First-principles data

[r2SCAN] CdZn3O4 (P-4m2, No. 115), (001)-plane biaxial strain: -2.25%, cell clamped out of plane: median energy of the optical transitions = 5.613 eV, energy relative to the unstrained cell = 12.24 meV/atom, mean in-plane stress, positive in tension = -6.935 GPa
[PBEsol] SrPbGeSe4 (Ama2), +3.6% shear strain between [100] and [010]: median energy of the optical transitions = 3.776 eV, energy relative to the unstrained cell = 1.337 meV/atom, shear stress = 0.458 GPa
[r2SCAN] chalcopyrite CuAlS2: median energy of the optical transitions = 6.851 eV
[HSE06+BSE] Zr2HfS2Se4 (P3m1, No. 156), +1.5% (0001) biaxial strain: median energy of the optical transitions = 3.456 eV
[HLE16] alpha-AgAlO2, uniaxial ε_[11-20] = +1.5%, ε_⊥ = 0: median energy of the optical transitions = 6.635 eV
[PBEsol] Y2ScAlO6 (R-3, No. 148): median energy of the optical transitions = 8.495 eV
[r2SCAN] Ag2HgSiS4 (Pmn21, No. 31), -1.5% (001) biaxial strain: median energy of the optical transitions = 5.584 eV, energy relative to the unstrained cell = 2.711 meV/atom, mean in-plane stress, positive in tension = -1.230 GPa
[r2SCAN] Cs4Li2PBi (Amm2, No. 38): median energy of the optical transitions = 3.146 eV
[r2SCAN] CHN (I4mm, No. 107), external pressure of 2 GPa: median energy of the optical transitions = 9.550 eV
[r2SCAN] Cd2Bi2O7 (C2/m, No. 12): median energy of the optical transitions = 3.150 eV
[HSE06+BSE] SrPb2Te3 (P-3m1), on the lattice of SrCa2Te3: median energy of the optical transitions = 3.026 eV
[HSE06] K2LiScBr6 (I4/m, No. 87): median energy of the optical transitions = 9.674 eV
[LDA] K2MgCl2I2 (I4/mmm), at 2 GPa: median energy of the optical transitions = 7.765 eV
[PBEsol] ZnTe (P42/mnm, No. 136), [110]–[001] shear strain: +1.5%: median energy of the optical transitions = 4.213 eV, energy relative to the unstrained cell = 0.353 meV/atom, shear stress = 0.278 GPa
[v2-sregTM] Cd3HgS4 (Amm2, No. 38), -0.75% (010) biaxial strain: median energy of the optical transitions = 5.252 eV
[rev-vdW-DF2] GeCl3 (R-3, No. 148), external pressure of 2 GPa: median energy of the optical transitions = 7.992 eV